Computed values

compound; space group; method; remark; E_f [eV per atom]
TaAlO4; #115; SevenNet-l3i5 (machine-learned potential); -; -2.7
WGeSi; #107; PBEsol; -; -0.2
Mn2Se3; R-3; PET-OMat-S (machine-learned potential); -; -0.4
In2SbAs; #46; PBE+D3(BJ); doubtful: it includes the strain energy of another functional's geometry; -0.1
TiMo2ReS8; P3m1; r2SCAN; doubtful: it includes the strain energy of another functional's geometry; -0.9
PbSi2C2Sn; #156; SevenNet-l3i5 (machine-learned potential); -; 0.4
Nb3TaC4; #25; r2SCAN; doubtful: it includes the strain energy of another functional's geometry; -0.6
MoVI6; #162; PET-OMat-S (machine-learned potential); doubtful: it includes the strain energy of another functional's geometry; -0.5